Calculations on Ga-site Sn in rhombohedral MnGa4 (R-3m, no. 166) (1 of 24 replaced) with DFT-LDA (remark: doubtful: it includes the strain energy of another functional's geometry) yield a ΔE_sub of 0.78 eV.

With DFT (PBE), we obtain for Si-site Ga (next to 1 Ge and 3 Si) in trigonal GeSi2 (P-3m1, no. 164) (-1.2% biaxial strain in the (0001) plane (cubic {111}), 1 in 36 substituted) a ΔE_sub of 0.21 eV.

With r2SCAN meta-GGA, we obtain for Ni substituting for Co in CoWP (Pnma) (1 in 8) (remark: doubtful: it includes the strain energy of another functional's geometry) a ΔE_sub of 0.20 eV.

With WC, we obtain for In-site Pb in trigonal YScInN3 (P3m1, no. 156) (1 of 4 replaced) (remark: doubtful: it includes the strain energy of another functional's geometry) a ΔE_sub of 2.32 eV.

With r2SCAN meta-GGA, we obtain for Zn-site In in cubic ordered Zn0.25Cd0.75O (P-43m, no. 215) (1 of 4 replaced) (remark: doubtful) a ΔE_sub of -0.47 eV.

With DFT (PBE), we obtain for C-site N (site 1 of 6) in trigonal SnSi5C6 (P3m1, no. 156) (1 of 18 replaced) a ΔE_sub of 0.11 eV.

With MACE-MPA-0 (machine-learned potential), we obtain for N-site C (next to 3 Ga and 3 Y) in trigonal YScGaN3 (P3m1, no. 156) (biaxial ε∥ = -3% on (0001), doping level 1/12) a ΔE_sub of 2.83 eV.

Calculations on Cl substituting for S in K2S (Fm-3m) (1 in 8) with DFT (PBEsol) (remark: doubtful: it includes the strain energy of another functional's geometry) yield a ΔE_sub of 0.04 eV.